{"compound": "tetragonal Cu6InSn", "space_group": "P4/mmm", "method": "PBE", "average DOS within approximately ±0.2 eV of the Fermi level [states/eV per atom]": 0.305}
{"compound": "tetragonal C2NbTi", "space_group": "P4/mmm", "method": "PBEsol", "average DOS within approximately ±0.2 eV of the Fermi level [states/eV per atom]": 0.324, "avg. Fermi velocity vF [10⁵ m/s]": 6.219}
{"compound": "hexagonal Co6TaV", "space_group": "P-6m2", "system": "at 8 GPa", "method": "MS2", "average DOS within approximately ±0.2 eV of the Fermi level [states/eV per atom]": 0.677}
{"compound": "orthorhombic MoNb", "space_group": "Cmmm", "system": "+2.25% shear strain between [010] and [100]", "method": "PBEsol", "average DOS within approximately ±0.2 eV of the Fermi level [states/eV per atom]": 0.611, "avg. Fermi velocity vF [10⁵ m/s]": 7.801, "strain energy per atom [meV/atom]": 1.426, "tangential stress [GPa]": 1.241}
{"compound": "monoclinic AlBNSb", "space_group": "Cm", "method": "vdW-DF-cx", "average DOS within approximately ±0.2 eV of the Fermi level [states/eV per atom]": 0.296}
{"compound": "trigonal N3Sc2V", "space_group": "P-3m1", "system": "+1.2% uniaxial strain along [11-20]", "method": "LDA", "average DOS within approximately ±0.2 eV of the Fermi level [states/eV per atom]": 0.278, "strain energy per atom [meV/atom]": 1.912, "uniaxial normal stress (compression negative) [GPa]": 5.279}
{"compound": "trigonal AgAl2Ti", "space_group": "P3m1", "system": "on the lattice of TiNiAl2", "method": "r2SCAN", "average DOS within approximately ±0.2 eV of the Fermi level [states/eV per atom]": 0.831}
{"compound": "Ga2NSb", "space_group": "P-4m2", "method": "PBE", "average DOS within approximately ±0.2 eV of the Fermi level [states/eV per atom]": 0.468, "avg. Fermi velocity vF [10⁵ m/s]": 6.370}